Simulation summary

| crystal | symmetry | method | remark | formation energy referenced to the P-43m phases of Zn4TeSe3 and Zn4TeO3 [meV atom⁻¹] |
|---|---|---|---|---|
| Zn4TeSeO2 | #111 | MACE-MPA-0 (machine-learned potential) | doubtful: the cell and its end members may not have kept one structure | 71.64 |